DFT results

When KH(210) surface in Fm-3m (top layer KH, then KH, from the bulk band edges) is calculated with r2SCAN, the electron affinity is 0.2 eV.
We ran HSE06 on Pb4ZrTi3O12(100) surface in I4mm (top layer Pb4O4, then ZrTi3O8, from the bulk band edges) and found that its electron affinity is 1.9 eV.
When Cs2RbFe(CN)6(010) surface in P2_1/c (top layer N (out of CN2), then CN (out of CN2), C, Cs, N, C, RbFe, C, N, Cs, C, CN2, CN2 and C, from the bulk band edges) is calculated with r2SCAN, the electron affinity is 5.7 eV.
When a (201)-oriented surface of stibnite (Sb2S3) (top layer half a plane of S, then S (out of SbS), Sb (out of SbS), Sb and S, from the bulk band edges) is calculated with HSE06, the electron affinity is 4.3 eV.
We ran HSE06 on the (101) surface of Pb(AsF6)F in P-1 (ending in F over Pb and F, from the bulk band edges) and found that its electron affinity is 2.9 eV.
We ran HSE06 on the (110) surface of Ca2MnO4 in I4/mmm (ending in half a plane of O over Ca2MnO2, from the bulk band edges) and found that its electron affinity is 4.4 eV.
When InGa2As3(101) surface in Cc (top layer As, then InGa2As, from the bulk band edges) is calculated with HSE06, the electron affinity is 4.2 eV.
When C16H26Cu2N4O12(010) surface in P-1 (top layer H (out of H2O), then 2 H (out of 6 H), C, H (out of H2O), H, C, H (out of HO), C and CO2, from the bulk band edges) is calculated with HSE06, the electron affinity is 2.7 eV.
When the (100) surface of Cs2DyCl5 in Pnma (ending in 2 Cl over Cs, Cl, Dy and Cs, from the bulk band edges) is calculated with HSE06 (remark: 4f levels left out), the electron affinity is 1.7 eV.
We ran HSE06 on KNiCl3(11-20) surface in P6_3cm (top layer KCl, then 2 Cl, from the bulk band edges) and found that its electron affinity is 2.6 eV.
We ran r2SCAN on the (001) surface of CaLaFe2O6 in Pmn21 (ending in 2 O over O, from the bulk band edges) and found that its electron affinity is 5.0 eV.
When KEuPdO3(001) surface in C2/m (top layer K, then O, from the bulk band edges) is calculated with HSE06, the electron affinity is 1.1 eV.
When AgInTeSe(110) surface in Cc (top layer Ag, then Te, from the bulk band edges) is calculated with r2SCAN+rVV10, the electron affinity is 4.7 eV.
When anti-bixbyite Mg3P2(110) surface (top layer Mg3P, then 2 P, from the bulk band edges) is calculated with r2SCAN, the electron affinity is 3.2 eV.
When the (21-34) surface of Y3IrO6 in R-3 (ending in YO2 over YIrO2, from the bulk band edges) is calculated with HSE06, the electron affinity is 0.5 eV.
When CoP2(100) surface in P2_1/c (top layer P, then Co, from the bulk band edges) is calculated with HSE06, the electron affinity is 5.1 eV.